formula & space group & system & method & remark & activation energy for vacancy-mediated diffusion at equilibrium, referenced to the most stable site [eV] \\
\hline
Ag & Fm$\bar{3}$m & K impurity & optB86b-vdW on r2SCAN geometries & the same calculation in r2SCAN missed its lab check on differences between solutes & 1.20 \\
Au & Fm$\bar{3}$m & Al impurity & optB86b-vdW on r2SCAN geometries & the same calculation in r2SCAN missed its lab check on differences between solutes & 0.91 \\
Al & Fm$\bar{3}$m & Y impurity & PBEsol on r2SCAN geometries & the same calculation in r2SCAN missed its lab check on differences between solutes & 1.05 \\